Ba2 O6 Sr1 W1 in R-3, No. 148 was studied in PBEsol (remark: doubtful: the cell is unstable against strain in DFT), where its C<sub>11</sub> equals 139.1 GPa, its C<sub>12</sub> equals 128.2 GPa, its C<sub>13</sub> equals 78.33 GPa, its C<sub>33</sub> equals 158.8 GPa and its C<sub>44</sub> equals -23.36 GPa.

Ga1 Rh1 Ti1 Zn1 in I-4m2, No. 119 was studied in PBEsol (remark: doubtful: the cell is unstable against strain in DFT), where its C<sub>11</sub> equals 257.0 GPa, its C<sub>12</sub> equals 73.93 GPa, its C<sub>13</sub> equals 163.3 GPa, its C<sub>33</sub> equals 188.2 GPa and its C<sub>44</sub> equals 83.03 GPa.

Bi1 Cu1 Ge1 in F-43m, No. 216 was studied in PET-OMat-S (machine-learned potential), where its C<sub>11</sub> equals 101.4 GPa, its C<sub>12</sub> equals 49.35 GPa and its C<sub>44</sub> equals -4.83 GPa.

Al4 Y1 Zn1 in P-3m1, No. 164 was studied in PET-OMat-S (machine-learned potential) (remark: doubtful: the cell is unstable against strain in DFT), where its C<sub>11</sub> equals 87.37 GPa, its C<sub>12</sub> equals 58.82 GPa, its C<sub>13</sub> equals 47.32 GPa, its C<sub>33</sub> equals 148.7 GPa and its C<sub>44</sub> equals -60.10 GPa.

O1 V2 in P-3m1, No. 164 was studied in PBEsol (remark: doubtful: the cell is unstable against strain in DFT), where its C<sub>11</sub> equals 324.3 GPa, its C<sub>12</sub> equals 227.4 GPa, its C<sub>13</sub> equals 173.9 GPa, its C<sub>33</sub> equals 468.1 GPa and its C<sub>44</sub> equals -334.8 GPa.

Within optB88-vdW, C1 F2 N2 Sr2 in P-3m1, No. 164 is found to have a C<sub>11</sub> of 103.4 GPa, a C<sub>12</sub> of 48.44 GPa, a C<sub>13</sub> of 56.03 GPa, a C<sub>33</sub> of 130.9 GPa and a C<sub>44</sub> of -0.16 GPa.

LiSr2O6I in R-3 was studied in SevenNet-l3i5+D3(BJ) (machine-learned potential), where its C<sub>11</sub> equals 122.0 GPa, its C<sub>12</sub> equals 96.94 GPa, its C<sub>13</sub> equals 50.00 GPa, its C<sub>33</sub> equals 175.2 GPa and its C<sub>44</sub> equals 37.21 GPa.

Ca1 Te5 Zn4 in I-4m2, No. 119 was studied in PBEsol (remark: doubtful: the cell is unstable against strain in DFT), where its C<sub>11</sub> equals 73.00 GPa, its C<sub>12</sub> equals 19.76 GPa, its C<sub>13</sub> equals 36.28 GPa, its C<sub>33</sub> equals 67.18 GPa and its C<sub>44</sub> equals -39.45 GPa.

F6 Ga1 Nb1 in Fm-3m, No. 225 was studied in PET-MAD-S 1.6 (machine-learned potential), where its C<sub>11</sub> equals 17.95 GPa, its C<sub>12</sub> equals 6.32 GPa and its C<sub>44</sub> equals -7.85 GPa.

Within PBEsol, Co3NiRu4 in Im-3m (remark: doubtful: the cell is unstable against strain in DFT) is found to have a C<sub>11</sub> of 205.7 GPa, a C<sub>12</sub> of 315.4 GPa and a C<sub>44</sub> of 187.7 GPa.

Bi1 La1 O6 Ra2 in R-3, No. 148 was studied in PBEsol (remark: doubtful: the cell is unstable against strain in DFT), where its C<sub>11</sub> equals 118.7 GPa, its C<sub>12</sub> equals 151.8 GPa, its C<sub>13</sub> equals 81.01 GPa, its C<sub>33</sub> equals 161.3 GPa and its C<sub>44</sub> equals 0.26 GPa.

Within PET-MAD-S 1.6 (machine-learned potential), Ag1 F6 Ga1 Sn1 in P312, No. 149 is found to have a C<sub>11</sub> of 91.25 GPa, a C<sub>12</sub> of 94.06 GPa, a C<sub>13</sub> of 51.69 GPa, a C<sub>33</sub> of 58.31 GPa and a C<sub>44</sub> of 20.18 GPa.

Ga3 Ge1 Ir4 in P4/mmm, No. 123 was studied in PBEsol (remark: doubtful: the cell is unstable against strain in DFT), where its C<sub>11</sub> equals 153.8 GPa, its C<sub>12</sub> equals 375.7 GPa, its C<sub>13</sub> equals 190.3 GPa, its C<sub>33</sub> equals 342.4 GPa and its C<sub>44</sub> equals 66.01 GPa.

Within PET-OMat-S (machine-learned potential), Mn4Al3Ge in P4/mmm (remark: doubtful: it relaxed to a cell whose proportions differ from the given one's by over 8%) is found to have a C<sub>11</sub> of 147.0 GPa, a C<sub>12</sub> of 153.6 GPa, a C<sub>13</sub> of 128.3 GPa, a C<sub>33</sub> of 207.8 GPa and a C<sub>44</sub> of 84.62 GPa.

Cu1 Na2 O2 Rb1 in I4/mmm, No. 139 was studied in SevenNet-l3i5 (machine-learned potential), where its C<sub>11</sub> equals 57.98 GPa, its C<sub>12</sub> equals 19.95 GPa, its C<sub>13</sub> equals 27.81 GPa, its C<sub>33</sub> equals 32.72 GPa and its C<sub>44</sub> equals -1.34 GPa.

Within MACE-MPA-0 (machine-learned potential), InBNAs in R3m is found to have a C<sub>11</sub> of 111.2 GPa, a C<sub>12</sub> of 87.17 GPa, a C<sub>13</sub> of -0.98 GPa, a C<sub>33</sub> of 60.14 GPa and a C<sub>44</sub> of -9.96 GPa.

Within MACE-MPA-0+D3(BJ) (machine-learned potential), Ag7 O6 Ta1 in R3, No. 146 is found to have a C<sub>11</sub> of 98.97 GPa, a C<sub>12</sub> of 74.98 GPa, a C<sub>13</sub> of 61.92 GPa, a C<sub>33</sub> of 72.59 GPa and a C<sub>44</sub> of 7.28 GPa.

IrZnCuGa in F-43m was studied in HSE06 (remark: doubtful: the cell is unstable against strain in DFT), where its C<sub>11</sub> equals 157.8 GPa, its C<sub>12</sub> equals 176.4 GPa and its C<sub>44</sub> equals 89.47 GPa.

Within LDA, CsZnSb in F-43m (remark: doubtful: the cell is unstable against strain in DFT) is found to have a C<sub>11</sub> of 74.27 GPa, a C<sub>12</sub> of 6.89 GPa and a C<sub>44</sub> of -22.31 GPa.

As1 Li2 Rb1 in Fm-3m, No. 225 was studied in vdW-DF3-opt1 (remark: doubtful: the cell is unstable against strain in DFT), where its C<sub>11</sub> equals 72.59 GPa, its C<sub>12</sub> equals 7.50 GPa and its C<sub>44</sub> equals -9.83 GPa.

Mo2AlRh in P4/mmm was studied in PBEsol (remark: doubtful: the cell is unstable against strain in DFT), where its C<sub>11</sub> equals 247.3 GPa, its C<sub>12</sub> equals 309.1 GPa, its C<sub>13</sub> equals 163.2 GPa, its C<sub>33</sub> equals 338.3 GPa and its C<sub>44</sub> equals 102.3 GPa.

Within PET-OMAD-S (machine-learned potential), Ag1 Br2 Cs1 in R-3m, No. 166 is found to have a C<sub>11</sub> of 25.43 GPa, a C<sub>12</sub> of 27.27 GPa, a C<sub>13</sub> of 21.56 GPa, a C<sub>33</sub> of 38.59 GPa and a C<sub>44</sub> of 12.15 GPa.

Ca1 F1 La1 S2 in P4/nmm, No. 129 was studied in PET-MAD-S 1.6 (machine-learned potential) (remark: doubtful: the cell is unstable against strain in DFT), where its C<sub>11</sub> equals 112.7 GPa, its C<sub>12</sub> equals 37.55 GPa, its C<sub>13</sub> equals 37.75 GPa, its C<sub>33</sub> equals 90.97 GPa and its C<sub>44</sub> equals -0.54 GPa.

Al4 Cu3 Pt1 in P4/mmm, No. 123 was studied in MACE-MPA-0 (machine-learned potential), where its C<sub>11</sub> equals 112.2 GPa, its C<sub>12</sub> equals 133.5 GPa, its C<sub>13</sub> equals 118.8 GPa, its C<sub>33</sub> equals 201.7 GPa and its C<sub>44</sub> equals 74.56 GPa.

Hg3 Pt1 Sn8 in Pm-3m, No. 221 was studied in SevenNet-l3i5 (machine-learned potential), where its C<sub>11</sub> equals 32.69 GPa, its C<sub>12</sub> equals 26.82 GPa and its C<sub>44</sub> equals -0.43 GPa.

Within PET-OMAD-S (machine-learned potential), Al3 As1 In2 N4 in R3m, No. 160 is found to have a C<sub>11</sub> of 195.4 GPa, a C<sub>12</sub> of 109.3 GPa, a C<sub>13</sub> of 35.12 GPa, a C<sub>33</sub> of 138.2 GPa and a C<sub>44</sub> of -155.7 GPa.

Al2 Fe1 Ir2 Pd1 Ti2 in P-4m2, No. 115 was studied in SevenNet-l3i5 (machine-learned potential), where its C<sub>11</sub> equals 286.3 GPa, its C<sub>12</sub> equals 112.2 GPa, its C<sub>13</sub> equals 187.3 GPa, its C<sub>33</sub> equals 220.3 GPa and its C<sub>44</sub> equals 82.90 GPa.

Within PBEsol, Ge1 Nb2 in P4/nmm, No. 129 (remark: doubtful: the cell is unstable against strain in DFT) is found to have a C<sub>11</sub> of 199.9 GPa, a C<sub>12</sub> of 239.7 GPa, a C<sub>13</sub> of 105.7 GPa, a C<sub>33</sub> of 370.7 GPa and a C<sub>44</sub> of 64.34 GPa.

Au1 F4 Sc1 in P4/mmm, No. 123 was studied in SevenNet-0 (machine-learned potential) (remark: doubtful: the cell is unstable against strain in DFT), where its C<sub>11</sub> equals 150.6 GPa, its C<sub>12</sub> equals 116.8 GPa, its C<sub>13</sub> equals 79.83 GPa, its C<sub>33</sub> equals 235.0 GPa and its C<sub>44</sub> equals -43.21 GPa.

Within CHGNet 0.3.0 (machine-learned potential), Ag1 Ca2 Fe1 O6 in R-3, No. 148 (remark: doubtful: the cell is unstable against strain in DFT) is found to have a C<sub>11</sub> of 128.2 GPa, a C<sub>12</sub> of 168.0 GPa, a C<sub>13</sub> of 84.13 GPa, a C<sub>33</sub> of 139.4 GPa and a C<sub>44</sub> of -12.22 GPa.

Within PBEsol, Cd1 Ge1 K2 Se4 in I-4, No. 82 (remark: doubtful: the cell is unstable against strain in DFT) is found to have a C<sub>11</sub> of 51.90 GPa, a C<sub>12</sub> of 19.54 GPa, a C<sub>13</sub> of 17.13 GPa, a C<sub>33</sub> of 20.72 GPa and a C<sub>44</sub> of 9.31 GPa.

Within PET-MAD-S 1.6 (machine-learned potential), CaGaIn5 in P4/mmm is found to have a C<sub>11</sub> of 41.01 GPa, a C<sub>12</sub> of 35.22 GPa, a C<sub>13</sub> of 35.75 GPa, a C<sub>33</sub> of 46.65 GPa and a C<sub>44</sub> of -6.55 GPa.